First-principles data

## BiIn2GaSe6 in C2/c, No. 15
r²SCAN+rVV10 results
electron mass (along b): 0.31 m_e
electron mass (along c): 0.34 m_e
electron mass (normal to the bc plane): 2.2 m_e

## Lu3IrO7 in P21/m, No. 11
r²SCAN results
electron mass (along a): 2.7 m_e
electron mass (along b): 2.8 m_e
electron mass (normal to the ab plane): 45 m_e

## C20H8Br2O2 in P21/c, No. 14
r²SCAN+rVV10 results
electron mass (at 6° from a): 2.9 m_e
electron mass (at 6° from the normal to the ab plane): 3.4 m_e
electron mass (along b): 3.5 m_e

## Li5VO4 in P-1
r²SCAN+U results
electron mass (at 18° from the normal to the ab plane): 9.2 m_e
electron mass (at 17° from a): 32 m_e